Calculated properties

formula & symmetry & case & functional & net magnetic moment [μB/atom] \\
\hline
B2 O7 Sr1 Ti2 & R32 & - & SCAN & 0.17 \\
MnVC2 & Amm2 & - & DFT (PBEsol) & 0.13 \\
intermetallic Fe$_3$Zn$_6$Al$_4$ & P6$_3$/mmc & - & DFT (PBE) & 0.00 \\
CrTiNbN$_3$ (chromium titanium niobium nitride) & P3m1 & -3% biaxial strain in the (0001) plane & rSCAN & 0.39 \\